| crystal | symmetry | case | theory | remark | result |
|---|---|---|---|---|---|
| Sn₄Cd₂Cu₈GdLiSe₄S₁₂ | Pm | - | DFT (r2SCAN) | the magnetic order is undecided | largest atomic magnetic moment 6.96 Bohr magnetons; magnetic polarization J 0.12 T; FM stabilisation energy against the most favourable competing order -1 meV per magnetic atom |
| TaSn₂GaO₆ | R3 | - | a fit to the RPA's screening (on r2SCAN's bands) | - | screening parameter μ 1.25 Å⁻¹ |
| Sr₉Ba₈Li₁₄H₄₈ | Fm3̄m | - | DFT (r2SCAN) | - | mass density 3.42 g/cm³; cohesive energy Ec 2.68 eV atom⁻¹ |
| LuCuZn2O4 | P-3m1 | - | hybrid DFT (HSE06) | - | theoretical direct band gap 3.49 eV |
| LiCa3SbO6 | R-3c | - | hybrid DFT (HSE06) | - | theoretical band gap 5.47 eV |
| W₃Sr₅O₁₄ | Aea2 | (100) facet | DFT (r2SCAN) | - | γ_surf 0.93 J m⁻² |
| magnesium nitride chloride | R3̄m | - | the study of doping limits (r2SCAN, against HSE06's band edges) | - | lowest Fermi level attainable by p-type doping, referenced to the VBM 1.01 eV; n-type pinning energy below the CBM 0.16 eV |
| PbBi2Ta2O9 | Cmc21 | - | DFT (r2SCAN) | - | bulk modulus K 79 GPa |
| Ti₁₁Sc₉Si₁₂ | P6̄2m | interstitial N atom | DFT (r2SCAN) | - | binding energy of an extra nitrogen atom to the host lattice 3.77 eV; relaxation volume Ω_rel of an interstitial nitrogen atom -1.8 Å³; net cell magnetic moment change ΔM for one added N atom 0.05 Bohr magnetons |
| RbLaO₄C | P6̄m2 | - | DFT-PBEsol | - | bulk modulus K 70 GPa |
| NaYSn | P-62m | - | DFT (r2SCAN) | - | shear modulus μ 31 GPa; elastic modulus 76 GPa |
| MgLi₆Na₆O₇ | R3̄ | - | r2SCAN+rVV10 | - | mean atomic volume 12.7 A^3/atom |
| GaIn₆GdSe₂₀ | P2₁ | (201̄) facet | DFT (r2SCAN) | - | VBM depth below vacuum 5.64 eV |
| Nb₄C₃Bi₂ | P3̄m1 | (0001) facet | r2SCAN+rVV10 | - | electron work function 3.87 eV |
| Mo₂Ca₃Si₃O₁₂ | Ia3̄d | - | r2SCAN+U | - | largest atomic magnetic moment 1.77 Bohr magnetons; magnetic polarization J 0.00 T; FM stabilisation energy against the most favourable competing order -4 meV per magnetic atom |
| Nd2Ti2O7 | Fd-3m | - | r2SCAN+U | - | enthalpy of formation -3.58 eV atom⁻¹ |
| BiCa₄I₅ | C2/m | - | a fit to the RPA's screening (on r2SCAN's bands) | - | screening parameter μ 1.14 Å⁻¹ |
| AlOs₂Re₂W₂V₃ | I4/mmm | (114) facet | DFT (r2SCAN) | - | γ_surf 3.63 J m⁻² |
| WHoO₄Cl | C2/m | (001) facet, another cut | DFT (r2SCAN) | - | γ_surf 0.45 J m⁻² |
| Ga₇Cu₂Co | P4/mnc | slab: large | RPBE | +0.86 eV on another face | RPBE adsorption energy difference ΔE_H − ΔE_CO 1.52 eV |
| Ag6Re2O8TeSe | P21 | - | hybrid DFT (HSE06) | - | theoretical direct band gap 2.11 eV; theoretical SOC-corrected band gap 1.92 eV |
| PbBi₅O₁₉N₄F | P1 | - | hybrid DFT (HSE06) | - | theoretical band gap 2.49 eV |
| Cu₂AgPS₄ | Pmn2₁ | Ni at the Cu position | r2SCAN, against HSE06's band edges | - | donor depth below Ec 1.84 eV; acceptor ionization energy 1.62 eV; energy separation between the deepest defect level and the nearest band edge 0.80 eV; peak position of the acceptor luminescence band 1.42 eV; classical capture barrier 2.45 eV |
| Al₃In₃SiS₈ | P222 | - | DFT-PBEsol | - | mass density 3.41 g/cm³; decomposition energy ΔEd (compound minus competing phases) 14 meV atom⁻¹ |
| Be₈Ge₈P₁₅N | P1 | (010) facet | DFT (r2SCAN) | may be polar | γ_surf 1.18 J m⁻² |
| K3Sr16Sm5As2S22 | Cm | - | r2SCAN+rVV10 | - | mass density 4.01 g/cm³; decomposition energy ΔEd (compound minus competing phases) 24 meV atom⁻¹ |
| Ga₅ZnZr₂ | I4̄m2 | (114) facet | DFT (r2SCAN) | - | γ_surf 1.26 J m⁻² |
| Ag2Ge13O24 | P21/c | - | DFT (r2SCAN) | - | mean atomic volume 10.5 A^3/atom |
| La₂SiO₂N₂ | Pnma | - | DFT (r2SCAN) | - | mean atomic volume 14.3 A^3/atom |
| ZnMgSe₂ | P4̄m2 | - | the study of doping limits (r2SCAN, against HSE06's band edges) | - | lowest Fermi level attainable by p-type doping, referenced to the VBM -0.10 eV; n-type pinning energy below the CBM -0.13 eV; larger of the doping-limit offsets EC − E_lim(n) and E_lim(p) − EV -0.10 eV |
| GeV2O5 | Cmcm | (100) surface | DFT (r2SCAN) | - | γ_surf 1.01 J m⁻² |
| Cd₃HgO₄ | Pmn2₁ | vacant O site | a hydrogen-like model (on r2SCAN's band mass) | a hydrogen-like estimate | ΔE between deepest V_anion level and nearest band edge (HSE06) 0.01 eV; donor level below the CBM (HSE06) 0.00 eV |